formula, case, method, remark, ETS − E(separated reactants) [eV], "ETS − EIS, with the adsorbed state as initial state (IS) [eV]", "shift of the transition-state energy by the inhibitor, inhibited less uninhibited surface, each at its best site [eV]"
amorphous SiO2 with 4.1 OH/nm², "reaction Ru(chd)(CO)3 → Ru(chd)(CO)2* + CO (Ru(chd)(CO)3 = tricarbonyl(1,3-cyclohexadiene)ruthenium) at a full inhibitor layer of trimethoxy(propyl)silane (bound by Si(nPr)(OMe)3 + H* → SiC5H13O2* + CH4O; 2.8 per nm²), less one molecule per cell,, cell footprint 1.45 nm²", HSE06-D3(BJ)//r2SCAN+rVV10, not checked against measurements; an unconfirmed saddle; one patch of a glass that a learned potential made; the slab has a lower form, 0.96, 1.72, 0.17